Calculations on Li2BiSbO6 [P4/m] with LDA (remark: doubtful: the gap is so narrow that the bands may be inverted) yield a hole effective mass mh* harmonically averaged over directions of 1.544 mₑ.
With GLLB-SC, we obtain for TiGeN2O [Cc] (+2.25% shear strain between [001] and [100]) a hole effective mass mh* harmonically averaged over directions of 2.361 mₑ.
With GGA-PBEsol, we obtain for TiOsTe [F-43m] (remark: doubtful) a hole effective mass mh* harmonically averaged over directions of 0.434 mₑ.
Calculations on Cd4SbB3O10 [Cm] with PBE+D4 yield a hole effective mass mh* harmonically averaged over directions of 2.507 mₑ.